Within r²SCAN+rVV10, the ligand transfer F* + AlH(CH3)2 → H* + AlF(CH3)2, which hands H to a top Hf atom (originally bonded to 5 F and 3 O) on fluorinated m-HfO2(-111) with 18.3 F/nm² (1.31 nm² surface cell) (remark: other bonds change too; the starting site has a lower form; the surface is metastable, as it has a lower form) is found to have a length of the newly formed H-Hf bond in the product of 2.30 angstrom.